DFT results

With ωB97M-V//ωB97X-D3(BJ), we obtain for the gas-phase dissociation Ta(OMe)4⁻ → Ta(OMe)3 + OCH3⁻ (remark: not checked against measurements) a dissociation energy at 0 K of 2.99 eV.
With HISS, we obtain for the point defect $\mathrm{Au_{Si}}$ in 4H-silicon carbide (Si_h site, net magnetic moment 3 μB when the charge is 0 and 2 μB when it is -1) (remark: from an extrapolated curve; such barriers missed their lab check, and real ones can be far lower) a classical capture barrier from the configuration-coordinate curves (electron capture at charge 0) of 2.04 eV.
With ωB97M-V//ωB97X-D3(BJ), we obtain for the gas-phase dipolar dissociation e⁻ + SiF$_{3}$(NH$_{3}$) → SiF$_{3}$⁻ + NH$_{3}$⁺ + e⁻ (remark: not checked against measurements) a thermochemical threshold energy at 0 K of 8.03 eV.
Calculations on diffusion of the Ni self-interstitial along the coincidence interface of NiAl(110) with Ru(0001) (matched at 8:15 surface cells, rotated by 30°, Ru strained by -0.2% and -2.2%) with DFT (PBEsol) (remark: the same calculation in r2SCAN missed its lab check; an idealized interface) yield a segregation energy from the same defect in bulk NiAl (negative if bound) of -1.98 eV.
With r2SCAN+rVV10, we obtain for the reaction Si-O + NH3 → Si-NH2 + H-O of one molecule with one Si-O bond in porous carbon-doped oxide (SiCOH) with a methyl-to-silicon ratio of 2:3 (Si$_{27}$C$_{18}$O$_{45}$H$_{54}$ supercell) (product state for one representative 1.62 Å bond, attacked Si coordinated to 3 O and 1 C, leaving O coordinated to 2 Si at 152° to that bond) (remark: the glass is a bond-switching model) a distance from the attacked Si to the leaving O of 3.40 Å, a distance from the attacked Si to the molecule's N of 1.73 Å, a distance from the molecule's N to the transferred H of 1.80 Å and a distance from the leaving O to the transferred H of 0.99 Å.
With LAK on r2SCAN geometries, we obtain for an O atom (bonded to 1 In, 2 Ga and 1 Zn; 2.34 Å from the defect) at interstitial H (charge -1; as H on metal; nearest metals Ga at 1.7 Å, Zn at 1.8 Å, Zn at 2.7 Å, Ga at 3.0 Å and Ga at 3.1 Å) in a-InGaZnO (In:Ga:Zn = 2:2:1) (remark: such values missed their lab check; a learned potential made the glass; usually not the lowest form at this charge) a quadrupole coupling C_Q of ¹⁷O of -1.94 MHz.
Calculations on Ti(N(CH$_{3}$)$_{2}$)* → Ti* + N(CH$_{3}$)$_{2}$* over the N/Ti-terminated TiN (100) surface with optB88-vdW//rev-vdW-DF2 (remark: this method puts whole depositions too far uphill) yield a reaction energy (each species adsorbed separately) of 1.16 eV.
With LAK on r2SCAN geometries, we obtain for a Ga atom (bonded to 4 O; 2.94 Å from the defect) at an O vacancy holding one H (charge +1; as H on metal; the missing O was bonded to 1 Ga and 2 Zn; nearest metals Ga at 1.5 Å, Zn at 2.0 Å, Zn at 2.6 Å, Ga at 2.9 Å and Ga at 2.9 Å) in amorphous InGaZnO4 (cooled at 3 K/ps) (remark: such values missed their lab check; a learned potential made the glass; includes a lasting rearrangement of the glass) a quadrupole coupling C_Q of ⁷¹Ga of 19.9 MHz.
Calculations on a single Cu adatom on monolayer MoS2 under 1.5% of biaxial tension with r2SCAN+rVV10 (remark: this method missed its lab check on metal adatoms) yield an adsorption energy from the free atom (negative if bound) of -1.871 eV.
With HSE06 (partly with r2SCAN force constants) + T-matrix and Boltzmann transport, we obtain for the point defect $\mathrm{C_{Ge}}$ in diamond-cubic germanium (charge-neutral) (remark: the same calculation in r2SCAN missed its lab check) a lattice thermal conductivity at 300 K (1e17 defects/cm³) of 66.5 W/(m K), a lattice thermal conductivity at 300 K (1e18 defects/cm³) of 66.2 W/(m K), a lattice thermal conductivity at 300 K (1e19 defects/cm³) of 63.8 W/(m K), a lattice thermal conductivity at 300 K (1e20 defects/cm³) of 51.4 W/(m K) and a lattice thermal conductivity at 300 K (1e21 defects/cm³) of 28.3 W/(m K).
Calculations on the gas-phase dissociative electron attachment e⁻ + EtNH2 → NH2CH2CH2⁻ + H (parent molecule: ethylamine) with ωB97M-V//ωB97X-D3(BJ) (remark: not checked against measurements) yield a thermochemical threshold energy at 0 K of 4.05 eV.
Calculations on the gas-phase dissociation SiF3(OiPr) → SiF2(OiPr) + F with PBE0-D3(BJ)//ωB97X-D3(BJ) (remark: not checked against measurements) yield a bond dissociation energy at 0 K of 6.77 eV.
With PBE0-D3(BJ) on r2SCAN+rVV10 geometries, we obtain for one Ne atom in TiO$_{2}$ glass (most stable location in one simulation box, center-to-nearest-atom distance in undisturbed glass: 2.43 Å, shortest contact: Ne···O 2.56 Å) (remark: not checked against measurements; a learned potential made the glass) a solution energy (from the free gas, negative if bound) of 0.31 eV.
With PBEsol ΔSCF on HSE06 geometries, we obtain for an Al atom (bonded to 4 O at 1.73 to 1.81 Å; 3.1 Å from the defect's centre; 0.9 Å into the amorphous InGaZn4O7 from the interface) at an O vacancy with added 2 H (charge +4; 1.6 Å into the amorphous Al2O3 from the interface) in a stack of a-Al$_{2}$O$_{3}$-coated a-InGaZn$_{4}$O$_{7}$ (remark: atoms' shifts narrowly missed their lab check; one small model of the interface; includes a wider rearrangement of the stack; atoms move off their sites; the passivant doesn't stay bonded at the defect; the frozen core made Al's shifts 12% off in test molecules; includes this model's interface dipole) a core-level Al 2p binding-energy shift (relative to the mean line inside the amorphous Al2O3 without the defect) of 1.01 eV, an initial-state part of the Al 2p shift (relative to the mean line inside the amorphous Al2O3 without the defect) of 1.27 eV and a final-state (screening) part of the Al 2p shift (relative to the mean line inside the amorphous Al2O3 without the defect) of -0.26 eV.
Calculations on a 5-atom Ag cluster on bare θ-TaN(0001), ending in Ta (lowest form found, unreacted with the surface) with r2SCAN+rVV10 (remark: this method missed its lab check; the program warned about an electronic state; the slab's magnetism may be an artefact) yield a binding energy per atom against isolated adatoms (positive if bound) of 0.05 eV, an energy to detach one atom as an isolated adatom of 0.12 eV, an energy per atom relative to the bulk metal of -0.36 eV, a binding energy per atom against free atoms (positive if bound) of 3.53 eV and an energy to split into adsorbed clusters of 3 and 2 atoms of 0.24 eV.
Calculations on carbon ingress at the (111) face of rhodium (1.8 C nm⁻², initial state: lowest-energy site ≤ 2.15 Å deep, final state: lowest-energy site 2.15–4.3 Å deep) with r2SCAN+rVV10 + harmonic transition-state theory on rescaled rev-vdW-DF2 geometries and vibrations (remark: the slab may have a lower magnetic state) yield a log10 of the rate constant in s⁻¹ (200 °C) of -15.8, a log10 of the rate constant in s⁻¹ (300 °C) of -10.8 and a log10 of the rate constant in s⁻¹ (400 °C) of -7.3.